- Al4 Mn1 Ni2 (space group R3̄m), neutral Ni vacancy defect, pure-element reservoirs, 28-atom supercell: r²SCAN formation energy 2.43 eV